Calculated properties

r²SCAN gives Y4Pd3Al16 (space group P4/mmm) a Bader partial charge averaged over Y sites of 1.39 e, a Bader partial charge averaged over Pd sites of -3.38 e and a Bader partial charge averaged over Al sites of 0.29 e.

r2SCAN+rVV10 predicts that LiIn(IO3)4 (space group P-1) has a Bader partial charge averaged over Li sites of 0.92 e, a Bader partial charge averaged over In sites of 2.07 e, a Bader partial charge averaged over I sites of 2.73 e and a Bader partial charge averaged over O sites of -1.16 e.

r2SCAN+U+rVV10 gives Cs2CrBr6 (space group Fm-3m) a Bader partial charge averaged over Cs sites of 0.84 e, a Bader partial charge averaged over Cr sites of 1.49 e and a Bader partial charge averaged over Br sites of -0.53 e.

r²SCAN predicts that ScIrGe (space group Pnma) has a Bader partial charge averaged over Sc sites of 1.63 e, a Bader partial charge averaged over Ir sites of -1.48 e and a Bader partial charge averaged over Ge sites of -0.15 e.